Crystal & System & Theory & Remark & Aluminum-hydrogen distance in the activated complex (bond being broken) [Å] & Magnitude of the TS imaginary frequency with the slab atoms held fixed [cm-1] & q_ads(TS), net Bader charge [e] & Change in forward activation energy on including zero-point energy [eV] \\
\hline
AlH2I(ads) → AlHI(ads) + H(ads) on Al-terminated NiAl(100) & - & rev-vdW-DF2 & - & 2.64 & 89 & -1.19 & -0.06 \\
reaction AlH3(N(CH3)3)* → AlH2(N(CH3)3)* + H* on Al/Ir-terminated IrAl(110) precovered with 9.8 F per nm² & cell cross-section 1.02 nm^2 & rev-vdW-DF2 & the layer has a lower arrangement that the search missed; the surface itself rearranges; counts from the reactant's rearranged layer; the top may be too high, as its layer is in a higher form than the reactant's; the search may have missed a lower arrangement of the layer; may include a further rebuilding of the surface & 2.38 & 536 & 1.28 & -0.04 \\